With HSE06, we obtain for a freestanding sheet of WSe2 an electron affinity χ of 3.27 eV. Calculations on a freestanding sheet of Ga2TeSe (ε_xx = +4.5%, other strain components zero, x ∥ shortest lattice vector) with r²SCAN (remark: doubtful) yield an electron affinity χ of 4.40 eV. Calculations on a freestanding sheet of CdI2 (ε_biax = +2% in plane) with PW91 yield an electron affinity χ of 4.06 eV. Calculations on a freestanding sheet of GeBi2Te4 (-1.6% in-plane uniaxial strain perpendicular to the shortest lattice vector) with PBE yield an electron affinity χ of 4.16 eV. Calculations on a freestanding sheet of GaTe (ε_biax = -1% in plane) with PBEsol yield an electron affinity χ of 3.79 eV. Calculations on a freestanding sheet of MoSSe with HSE06 (remark: doubtful) yield an electron affinity χ of 4.38 eV. With rev-vdW-DF2, we obtain for a freestanding sheet of Hf3TiSe8 an electron affinity χ of 5.38 eV. With PBEsol, we obtain for a freestanding sheet of GeBiSbTe4 (ε_biax = +0.5% in plane) (remark: doubtful) an electron affinity χ of 4.88 eV.